The band of the antisymmetric Si-C stretch of CH3 bonded to Si (mixed with the rock of CH3 bonded to Si; skeletal bend at Si bonded to two C, N and O; one mode per cell) at the reacting site after the step O-H* + SiMe3(NC4H8) → O-SiMe2(NC4H8)* + CH4 on amorphous SiO2 surface carrying 4.1 × 10¹⁴ OH/cm² (simulation cell of 1.5 nm²) was studied in rev-vdW-DF2 (remark: such values missed their lab check in r2SCAN+rVV10; one small patch, and a learned potential made the glass; the product may have lower forms), where its vibrational frequency in the harmonic approximation equals 788 1/cm.